Calculated properties

With HSE06 on r²SCAN+rVV10 geometries, we obtain for lutetium-doped Hf0.5Zr0.5O2, monoclinic P21/c polymorph, 6.25% cation-site substitution, 1.56% of O sites vacant as compensation (clamped to the polar phase's (001) plane at +2% biaxial strain, in its own lowest orientation, one quasi-random Hf15Zr15Lu2O63 cell) (remark: not checked against measurements) a calculated E_gap (counting any defect levels) of 4.94 eV.
With DD-PBE0 on r²SCAN+rVV10 geometries, we obtain for the Ruddlesden-Popper phase Ba2TiO4 ((001) film at +2% biaxial strain, space group Cmcm) (remark: not checked against measurements) a calculated E_gap of 4.20 eV.
Calculations on Hf0.5Zr0.5O2 (polar orthorhombic Pca2₁) doped with Ca on 3.12% of the cation sublattice and charge-balanced by vacancies on 1.56% of O sites (clamped to the polar phase's (001) plane at +3% biaxial strain, in its own lowest orientation, one quasi-random Zr16Hf15CaO63 cell) with r2SCAN meta-GGA (remark: not checked against measurements) yield a calculated E_gap (counting any defect levels) of 4.11 eV.
Calculations on V/N co-doped o-HfO2 (nonpolar Pbcn, V on 3.12% of cation sites, N on 1.56% of anion sites) (stress-free, one quasi-random Hf31VO63N cell) with r²SCAN+rVV10 (remark: not checked against measurements) yield a calculated E_gap (counting any defect levels) of 2.68 eV.
Calculations on monolayer SnS2 on a polar monolayer of α-In2Se3-type Ga2Se3 (1×1 on 1×1 cells, the polar layer strained to fit, the polar layer's dipole away from SnS2, which lies on its sixfold side) with rev-vdW-DF2 with spin-orbit coupling (remark: not checked against measurements) yield a calculated E_gap of 0.52 eV.
With r²SCAN+rVV10, we obtain for the 180° domain wall on (10-10) in wurtzite SiC (the zigzag inversion boundary IDB*) (remark: not checked against measurements; small changes of the gap are unreliable) a calculated E_gap (of a single domain, on the supercell's k-mesh) of 2.68 eV, a calculated E_gap (with the walls, on the supercell's k-mesh) of 2.71 eV, a VBM shift relative to a single domain of 0.01 eV and a ΔE_CBM (vs. single domain) of 0.05 eV.
With HSE06 on r²SCAN+rVV10 geometries, we obtain for t-phase Hf0.5Zr0.5O2 (space group P42/nmc) with 6.25 cation% Gd and 6.25 cation% Ta (stress-free, one quasi-random Hf14Zr14Gd2Ta2O64 cell) (remark: not checked against measurements; 4f levels left out) a calculated E_gap (counting any defect levels) of 5.50 eV.
With r²SCAN+rVV10, we obtain for antipolar orthorhombic (Pbca) HfO2 with La on 12.5% of the cation sites, Ge on 6.25% of the cation sites and compensating vacancies on 3.12% of the O sites (stress-free, one quasi-random Hf26La4Ge2O62 cell) (remark: not checked against measurements) a calculated E_gap (counting any defect levels) of 4.24 eV.
Calculations on AlN in the NaCl (B1) structure containing 4.17% magnesium and 4.17% titanium on the metal sites (stress-free, one quasi-random Al44Mg2Ti2N48 cell) with DFT (PBEsol) (remark: the same calculation in HSE06 missed its lab check) yield a calculated E_gap (counting any defect levels) of 1.64 eV.
With r2SCAN meta-GGA, we obtain for antipolar o-HfO2 (Pbca) with 3.12% Ba cation substitution compensated by 1.56% vacancies on the O sublattice (stress-free, one quasi-random Hf31BaO63 cell) (remark: not checked against measurements) a calculated E_gap (counting any defect levels) of 4.71 eV.
With HSE06 on r²SCAN+rVV10 geometries, we obtain for wz-GaN:Ca,Hf with 25% Ca and 25% Hf as percentages of all cation sites (stress-free, one quasi-random Ga24Ca12Hf12N48 cell) (remark: this method missed its lab check) a calculated E_gap (counting any defect levels) of 2.46 eV.
Calculations on monoclinic Hf0.75Zr0.25O2 (P21/c) with uncompensated O vacancies on 3.12% of O sites (stress-free, one quasi-random Hf24Zr8O62 cell) with HSE06 hybrid DFT (remark: not checked against measurements) yield a calculated E_gap (counting any defect levels) of 1.82 eV.
With HSE06 on r²SCAN+rVV10 geometries, we obtain for HfO2 (polar orthorhombic Pca2₁) doped with Al on 6.25% of the cation sublattice and charge-balanced by vacancies on 1.56% of O sites (clamped to the polar phase's (001) plane at -3% biaxial strain, in its own lowest orientation, one quasi-random Hf30Al2O63 cell) (remark: not checked against measurements) a calculated E_gap (counting any defect levels) of 5.36 eV.
Calculations on tetragonal (P42/nmc) ZrO2 with La on 6.25% of the cation sites and Ta on 6.25% of the cation sites (clamped to the polar phase's (001) plane at +2% biaxial strain, in its own lowest orientation, one quasi-random Zr28La2Ta2O64 cell) with HSE06 on r²SCAN+rVV10 geometries (remark: not checked against measurements; the tetragonal cell is distorted, and is tetragonal only on average) yield a calculated E_gap (counting any defect levels) of 5.53 eV.
Calculations on layered hexagonal (held flat) GaN with Mg on 16.7% of the cation sites and Zr on 16.7% of the cation sites (stress-free, one quasi-random Ga32Mg8Zr8N48 cell) with r²SCAN+rVV10 (remark: the same calculation in HSE06 missed its lab check) yield a calculated E_gap (counting any defect levels) of 1.68 eV.
With HSE06 on r²SCAN+rVV10 geometries, we obtain for wz-AlN:Ca,Hf with 8.33% Ca and 8.33% Hf as percentages of all cation sites (stress-free, one quasi-random Al40Ca4Hf4N48 cell) (remark: this method missed its lab check) a calculated E_gap (counting any defect levels) of 3.71 eV.
Calculations on the (010) 180° DW in polar Pca21-phase ZrO2 (with the tetragonal pattern reversed and the polar layers in register, which is locally Pbca, strained across the polar axis by +1.5% along a and 0% along b) with HSE06 on r²SCAN+rVV10 geometries (remark: not checked against measurements) yield a calculated E_gap (of a single domain, on the supercell's k-mesh) of 5.50 eV, a calculated E_gap (with the walls, on the supercell's k-mesh) of 5.44 eV, a VBM shift relative to a single domain of -0.01 eV and a ΔE_CBM (vs. single domain) of -0.06 eV.
Calculations on wurtzite Ga0.75Sc0.25N containing 25 at.% aluminum relative to total cations (stress-free, one quasi-random Ga24Sc12Al12N48 cell, lowest unconstrained path found for polarization reversal in 48 formula units) with HSE06 on r²SCAN+rVV10 geometries yield a calculated E_gap (at the transition state) of 3.77 eV.
Calculations on Ti-alloyed polar Pca2₁ HfO2 with Ti on 9.38% of cation sites (stress-free, one quasi-random Hf29Ti3O64 cell, lowest unconstrained path found for polarization reversal in 32 formula units) with HSE06 on r²SCAN+rVV10 geometries (remark: the saddle is unconfirmed) yield a calculated E_gap (at the transition state) of 5.15 eV.
With HSE06 on r²SCAN+rVV10 geometries, we obtain for a 5-layer stack of WSe2 in AbA CaC AbA CaC AcA stacking (sites lettered from the bottom, anions in capitals) (remark: not checked against measurements) a calculated E_gap of 1.64 eV.
With DFT-LDA, we obtain for TiO2 in the rutile structure with Al on 2 of the Ti sites and 1 O site left vacant in 16 formula units (lowest arrangement found, (100) film at 0% biaxial strain, space group Fmm2) (remark: not checked against measurements; functionals give different space groups) a calculated E_gap of 1.93 eV.
With DFT (PBEsol), we obtain for gadolinium-doped HfO2, monoclinic P21/c polymorph, 6.25% cation-site substitution, 1.56% of O sites vacant as compensation (clamped to the polar phase's (001) plane at 0% biaxial strain, in its own lowest orientation, one quasi-random Hf30Gd2O63 cell) (remark: not checked against measurements; 4f levels left out) a calculated E_gap (counting any defect levels) of 3.88 eV.
Calculations on HfO2 (polar orthorhombic Pca2₁) doped with Mn on 3.12% of the cation sublattice and charge-balanced by vacancies on 1.56% of O sites (stress-free, one quasi-random Hf31MnO63 cell, uniform polarization reversal with the polar and spacer layers swapping roles) with HSE06 on r²SCAN+rVV10 geometries (remark: another path to the same state is lower) yield a calculated E_gap (at the transition state) of 3.48 eV.
Calculations on polar orthorhombic (Pca21) ZrO2 with Ge on 3.12% of the cation sites (stress-free, one quasi-random Zr31GeO64 cell) with HSE06 on r²SCAN+rVV10 geometries (remark: not checked against measurements) yield a calculated E_gap (counting any defect levels) of 5.46 eV.